formula; symmetry; system; method; E_vac − E_VBM [eV]
calcium gluconate(001) surface; C2; top layer H, then O, from the bulk band edges; HSE; 6.9
BaVAs2O8(010) surface; P2_1/c; top layer O, then O, As and O, from the bulk band edges; HSE; 8.7
AgSiTeO6(001) surface; C2/c; top layer half a layer of Ag, then 3 O, from the bulk band edges; r²SCAN; 6.8
Rb2AgCl3; Pnma; (101) surface, ending in Rb over Cl, Cl and Cl, from the bulk band edges; HSE; 5.6